Calculated properties

With r²SCAN, we obtain for orthorhombic Cu₂O₃Si (Cmc2₁, No. 36) a bulk modulus B of 67 GPa.
Calculations on cubic Cl₆GeRb₂ (Fm3̄m, No. 225) with r2SCAN+rVV10 yield a bulk modulus B of 19 GPa.
Calculations on MoPo2 (P63/mmc) with r2SCAN+D4 yield a bulk modulus B of 36 GPa.
Calculations on trigonal AlKSb₂Sn (P3m1, No. 156) with r2SCAN+rVV10 yield a bulk modulus B of 32 GPa.
With r²SCAN, we obtain for monoclinic Ga₄GeHfTaZn (P2, No. 3) a bulk modulus B of 128 GPa.
Calculations on Ba4HgAl6O14 (I-42m) with r²SCAN yield a bulk modulus B of 91 GPa.
With r2SCAN+rVV10, we obtain for Bi3SbS6 (P21) a bulk modulus B of 24 GPa.
Calculations on Cs4Pt3S5 (R-3c) with r²SCAN yield a bulk modulus B of 26 GPa.
With r²SCAN, we obtain for cubic FeNi₇ (Fm3̄m, No. 225) a bulk modulus B of 215 GPa.
Calculations on monoclinic BrCaCl₄NaSn (Cm, No. 8) with r2SCAN+rVV10 yield a bulk modulus B of 19 GPa.
With r²SCAN, we obtain for Nb2Ge (Fddd) a bulk modulus B of 189 GPa.
With r²SCAN, we obtain for orthorhombic Fe₅Ni₃ (Cmmm, No. 65) a bulk modulus B of 180 GPa.
With r²SCAN, we obtain for Au3Ge2Si3P6 (I-43m) a bulk modulus B of 92 GPa.
Calculations on rhombohedral nickel stannate (R3c, No. 161) with r2SCAN+U yield a bulk modulus B of 195 GPa.
Calculations on rhombohedral Be₂CoCuO₄ (R3m, No. 160) with r2SCAN+U yield a bulk modulus B of 212 GPa.
Calculations on hexagonal Ba₃Ga₂Ge₄ (P6̄2m, No. 189) with r²SCAN yield a bulk modulus B of 46 GPa.